compound & symmetry & theory & ΔH$_{f}$ [eV atom⁻¹] \\
\hline
cubic FeCoRuSi & F$\bar{4}$3m, cubic & DFT (PBE) & -0.33 \\
Ba2TaMoO6 & P4/mmm & r2SCAN meta-GGA & -2.96 \\
monoclinic Sr$_{2}$CaRuO$_{6}$ & P2$_{1}$/c, monoclinic & DFT (PBE) & -2.18 \\
monoclinic La$_{2}$MnGaO$_{6}$ & P2$_{1}$/c, monoclinic & r2SCAN+U & -3.03 \\